Simulation summary

Y2Ti2O7 (P21) by r²SCAN → shear modulus 85 GPa, Young's modulus 218 GPa
rhombohedral RhPt (R-3m) by r²SCAN → shear modulus 111 GPa, Young's modulus 295 GPa
RhSbSe (Pmn21) by r²SCAN → shear modulus 65 GPa, Young's modulus 164 GPa
monoclinic Cu7MgGe8O24 (P2/m) by r²SCAN → shear modulus 30 GPa, Young's modulus 74 GPa